Calculated properties

RuTi (Pm-3m), Co solute, rich limits from the elemental reference phases or the onset of spontaneous vacancy formation, neglecting secondary compound phases; r2SCAN (remark: this method missed its lab check; this route is in doubt); equilibrium activation energy of diffusion by Ru vacancies, from its most stable site (Ru-rich) 7.70 eV; equilibrium activation energy of diffusion by Ti vacancies, from its most stable site (Ru-rich) 5.09 eV; equilibrium activation energy of diffusion by Ru vacancies, from its most stable site (Ti-rich) 5.36 eV; equilibrium activation energy of diffusion by Ti vacancies, from its most stable site (Ti-rich) 9.54 eV
RuAl (Pm-3m), Co solute, rich limits from the elemental reference phases or the onset of spontaneous vacancy formation, neglecting secondary compound phases; r2SCAN (remark: this method missed its lab check; this route is in doubt); equilibrium activation energy of diffusion by Ru vacancies, from its most stable site (Ru-rich) 3.94 eV; equilibrium activation energy of diffusion by Al vacancies, from its most stable site (Ru-rich) 5.90 eV; equilibrium activation energy of diffusion by Ru vacancies, from its most stable site (Al-rich) 2.49 eV; equilibrium activation energy of diffusion by Al vacancies, from its most stable site (Al-rich) 10.14 eV